DFT results

At the r2SCAN+SOC level, a La substitutional on Y (site 1 of 2) in InSc2Y3N6 (C2/m) (1 out of 9) (remark: doubtful: the cells may differ in a second way, such as a distortion that only some of them made, so their differences needn't come from the stated change) shows a calculated largest spacing between adjacent energy levels near the Fermi level of 1.064 eV and a calculated HOMO-LUMO gap of 1.064 eV. According to DD-r2SCANH, magnesium dicarbide (P4_2/mnm) has a calculated largest spacing between adjacent energy levels near the Fermi level of 4.803 eV and a calculated HOMO-LUMO gap of 4.803 eV. According to GW (G0W0 from r2SCAN), a Br substitutional on Se in SnCd2Se4 (I-42m) (1 out of 20) has a calculated largest spacing between adjacent energy levels near the Fermi level of 0.924 eV and a calculated HOMO-LUMO gap of 0.738 eV. At the LDA level, the neutral O vacancy (site 1 of 6) in Sn3ZnMgO8 (Cm) (26-atom supercell) shows a calculated largest spacing between adjacent energy levels near the Fermi level of 1.477 eV and a calculated HOMO-LUMO gap of 1.477 eV. At the HSE06 level, neutral antisite Ta on the Al sublattice (site 2 of 2) in NbTaAl2O8 (C2) (24-atom supercell) shows a calculated largest spacing between adjacent energy levels near the Fermi level of 2.808 eV, a calculated HOMO-LUMO gap of 0.892 eV, a total spin moment per cell of 2 Bohr magnetons and a largest local spin magnetic moment μ_spin of 0.771 Bohr magnetons. According to PBEsol, the neutral O interstitial in Ag2BaF8 (I422) (33-atom supercell) has a calculated largest spacing between adjacent energy levels near the Fermi level of 1.164 eV and a calculated HOMO-LUMO gap of 1.164 eV. According to r2SCAN+rVV10, wolframite-type indium orthovanadate has a calculated largest spacing between adjacent energy levels near the Fermi level of 1.991 eV and a calculated HOMO-LUMO gap of 1.991 eV. At the HSE06 level, MgPb7Se8 (P-1) shows a calculated largest spacing between adjacent energy levels near the Fermi level of 0.983 eV and a calculated HOMO-LUMO gap of 0.983 eV.